Sr4Ni2Pt6Si7Ge (space group I-42m) by HSE06 hybrid DFT => ΔH_mix relative to Sr2NiPt3Si4 (P-4m2) and Sr2NiPt3Ge4 (P-4m2) 2.808 meV/atom